Calculated properties

SnTiS₄ in P3m1, at 0.5 GPa / PBE+D3(BJ) / unit-cell edge length a: 3.522 Å / unit-cell edge length c: 11.34 Å / crystal density: 4.019 g/cm^3 / average nearest-neighbor distance: 2.493 Å / shortest center-to-vertex distance in the Ti coordination polyhedron: 2.443 Å / maximum distance from Ti to its first-shell neighbors: 2.449 Å
zircon-type ZrSiO₄, +1.5% equibiaxial strain in (001) / PBEsol / unit-cell edge length a: 6.717 Å / unit-cell edge length c: 5.933 Å / crystal density: 4.548 g/cm^3 / average nearest-neighbor distance: 1.726 Å / shortest center-to-vertex distance in the O coordination polyhedron: 1.638 Å / maximum distance from O to its first-shell neighbors: 1.638 Å [measured: unstrained ZrSiO4 (zircon, I41/amd): a = 6.604, c = 6.006 Å (natural, annealed 1 h at 1100 C in borate flux, X-ray powder diffraction), density 4.5 g/cm³ (approximate theoretical density)]
GaAl2PAs2 in P3m1 / PBEsol / unit-cell edge length a: 3.960 Å / unit-cell edge length c: 9.709 Å / crystal density: 3.835 g/cm^3 / average nearest-neighbor distance: 2.407 Å
Zr₂PbSrO₆ in Pmm2 / PBE / unit-cell edge length a: 4.147 Å / b lattice parameter: 8.328 Å / unit-cell edge length c: 4.264 Å / crystal density: 6.465 g/cm^3 / average nearest-neighbor distance: 2.155 Å / shortest center-to-vertex distance in the O coordination polyhedron: 1.988 Å
ordered RuGe₀.₅Si₀.₅ in P2₁ / PBE / unit-cell edge length a: 4.807 Å / b lattice parameter: 4.816 Å / unit-cell edge length c: 4.825 Å / crystal density: 9.005 g/cm^3 / average nearest-neighbor distance: 2.427 Å / lattice parameter β (conventional cell): 91.05 degrees
W₂Nb₂SSe₇ in Pm, -1% equibiaxial strain in (001) / PBE+D3(BJ) / unit-cell edge length a: 5.719 Å / b lattice parameter: 3.306 Å / unit-cell edge length c: 12.58 Å / crystal density: 7.945 g/cm^3 / average nearest-neighbor distance: 2.509 Å / shortest center-to-vertex distance in the Se coordination polyhedron: 2.528 Å
ordered Sn₀.₁₂₅Ge₀.₆₂₅Si₀.₂₅ in R3m, -1.5% equibiaxial strain in (0001) / PBE / unit-cell edge length a: 4.032 Å / unit-cell edge length c: 40.55 Å / crystal density: 4.696 g/cm^3 / average nearest-neighbor distance: 2.468 Å / shortest center-to-vertex distance in the Sn coordination polyhedron: 2.571 Å / maximum distance from Sn to its first-shell neighbors: 2.616 Å
InCuSe₂ in Pmn2₁, +2% equibiaxial strain in (010) / PBE / unit-cell edge length a: 4.276 Å / b lattice parameter: 8.239 Å / unit-cell edge length c: 5.959 Å / crystal density: 5.321 g/cm^3 / average nearest-neighbor distance: 2.509 Å / shortest center-to-vertex distance in the Se coordination polyhedron: 2.455 Å [measured: unstrained InCuSe2 (chalcopyrite, I-42d): density 5.77 g/cm³]
Hf2NTe in Pmm2 / PBE / unit-cell edge length a: 3.262 Å / b lattice parameter: 3.401 Å / unit-cell edge length c: 6.485 Å / crystal density: 11.51 g/cm^3 / average nearest-neighbor distance: 2.516 Å
Cd₃SbAs in Cmme, at 4.5 GPa / PBEsol / unit-cell edge length a: 7.497 Å / b lattice parameter: 10.16 Å / unit-cell edge length c: 6.449 Å / crystal density: 7.220 g/cm^3 / average nearest-neighbor distance: 2.686 Å / shortest center-to-vertex distance in the Cd coordination polyhedron: 2.624 Å
MgSb2O6 in P42/mnm, +1.5% biaxial strain in the (001) plane / PBE / unit-cell edge length a: 4.798 Å / unit-cell edge length c: 9.304 Å / crystal density: 5.640 g/cm^3 / average nearest-neighbor distance: 2.019 Å / shortest center-to-vertex distance in the Sb coordination polyhedron: 2.006 Å / maximum distance from Sb to its first-shell neighbors: 2.050 Å [measured: unstrained MgSb2O6 (byströmite, P42/mnm): density 5.99 g/cm³ (calculated from X-ray cell); unstrained MgSb2O6 (byströmite, tapiolite type, P42/mnm): a = 4.68, c = 9.21 Å]
ordered W₀.₈Mo₀.₂N in P6̄m2 / PBEsol / unit-cell edge length a: 2.845 Å / unit-cell edge length c: 14.36 Å / crystal density: 14.86 g/cm^3 / average nearest-neighbor distance: 2.171 Å / shortest center-to-vertex distance in the N coordination polyhedron: 2.146 Å / maximum distance from N to its first-shell neighbors: 2.209 Å